DFT results

LiMg₂In₂ [#63], no spin by r2SCAN => ρ 4.38 g/cc, E_coh 2.16 eV per atom, electronic DOS g(E_F) 0.327 per eV per atom
La₃Al₁₁ [#71] by r2SCAN+rVV10 => ρ 4.06 g/cc, energy relative to competing phases -6 meV per atom, E_coh 4.26 eV per atom, electronic DOS g(E_F) 0.25 per eV per atom
orthorhombic perovskite NaZnF₃ by r2SCAN => ρ 4.18 g/cc, energy relative to competing phases -14 meV per atom, E_coh 3.81 eV per atom
CaTl₂Bi [#225] by PBEsol => ρ 9.36 g/cc, electronic DOS g(E_F) 0.76 per eV per atom
Li₂HgGeO₄ [#121] by r2SCAN => ρ 6.20 g/cc, E_coh 4.04 eV per atom
CaPt [Pm-3m] by r2SCAN => ρ 9.39 g/cc, energy relative to competing phases 50 meV per atom, E_coh 4.80 eV per atom, electronic DOS g(E_F) 0.24 per eV per atom
KHBr₂ [#127] by r2SCAN+rVV10 => ρ 3.05 g/cc, energy relative to competing phases 13 meV per atom, E_coh 2.69 eV per atom
NaMnBi [#129] by r2SCAN+rVV10 => ρ 6.18 g/cc, energy relative to competing phases -79 meV per atom, E_coh 2.72 eV per atom
ZrNbAs [#139] by r2SCAN => ρ 7.78 g/cc, energy relative to competing phases 37 meV per atom, E_coh 5.95 eV per atom, electronic DOS g(E_F) 0.49 per eV per atom
MoOF₄ [#79] by r2SCAN+D4 => ρ 3.80 g/cc, energy relative to competing phases -36 meV per atom
RbSCN [#57] by r2SCAN+rVV10 => ρ 2.64 g/cc, energy relative to competing phases 12 meV per atom, E_coh 4.64 eV per atom
Zn₄SI₆ [#216] by r2SCAN+rVV10 => ρ 4.50 g/cc, energy relative to competing phases 60 meV per atom, E_coh 2.35 eV per atom
ZnBe₂N₂ [#139] by r2SCAN => ρ 3.68 g/cc, energy relative to competing phases 26 meV per atom, E_coh 4.53 eV per atom
HC(NH₂)₂SnBr₃ [#38] by r2SCAN+rVV10 => ρ 3.22 g/cc, energy relative to competing phases 75 meV per atom, E_coh 3.56 eV per atom
InBO₂ [#166] by r2SCAN => ρ 3.46 g/cc, energy relative to competing phases 20 meV per atom, E_coh 5.56 eV per atom
AgNO₃·H₂O [#5] by r2SCAN => ρ 3.22 g/cc, energy relative to competing phases 35 meV per atom, E_coh 3.51 eV per atom
TiSe [#109] by r2SCAN => ρ 6.17 g/cc, E_coh 4.88 eV per atom, electronic DOS g(E_F) 0.074 per eV per atom
Ba₄Bi₂O [#139] by r2SCAN => ρ 6.21 g/cc, energy relative to competing phases 6 meV per atom, E_coh 3.92 eV per atom
LiBaBr3 [Ama2] by r2SCAN => ρ 4.25 g/cc, energy relative to competing phases 20 meV per atom, E_coh 3.73 eV per atom
HgReO₄ [#2] by r2SCAN+rVV10 => ρ 7.54 g/cc, E_coh 4.78 eV per atom; vs measured: HgReO4 (phase not stated): density 7.23 g/cm³
TiNbB₄ [#71] by r2SCAN => ρ 5.73 g/cc, energy relative to competing phases -5 meV per atom, E_coh 6.91 eV per atom, electronic DOS g(E_F) 0.23 per eV per atom
elpasolite Cs₂NaBiF₆ [#225] by r2SCAN => ρ 5.29 g/cc, E_coh 3.86 eV per atom
RbAg₂VS₄ [#40] by r2SCAN+rVV10 => ρ 3.93 g/cc, energy relative to competing phases 10 meV per atom, E_coh 3.84 eV per atom
CaBr₂ [#62] by r2SCAN+rVV10 => ρ 4.05 g/cc, energy relative to competing phases 57 meV per atom, E_coh 3.97 eV per atom; vs measured: CaBr2 (Pnnm): density 3.35 g/cm³ (298 K), cohesive energy 3.76 eV per atom (heats of formation)
LiBCl₄ [#82] by r2SCAN => ρ 1.89 g/cc, E_coh 3.57 eV per atom
LiTl₃F₄ [#35] by r2SCAN+rVV10 => ρ 7.33 g/cc, energy relative to competing phases 101 meV per atom, E_coh 3.63 eV per atom
KAlBr₄ [#88] by r2SCAN+rVV10 => ρ 3.28 g/cc, E_coh 3.32 eV per atom
NaMgRhH₆ [#216] by LDA => ρ 3.48 g/cc
Ga₃(NH₃)₂Cl₇ [#1] by r2SCAN+D4 => ρ 2.40 g/cc
CaNiGa₂ [#63] by r2SCAN => ρ 5.30 g/cc, energy relative to competing phases 32 meV per atom, E_coh 3.61 eV per atom, electronic DOS g(E_F) 0.48 per eV per atom
Li2MgCl4 [Cmmm] by r2SCAN => ρ 2.19 g/cc, energy relative to competing phases -1 meV per atom, E_coh 3.55 eV per atom
AlB2-type ZrB2 [P6/mmm] by PBEsol => ρ 6.20 g/cc, electronic DOS g(E_F) 0.09 per eV per atom; vs measured: density 6.1 g/cm³ (theoretical density)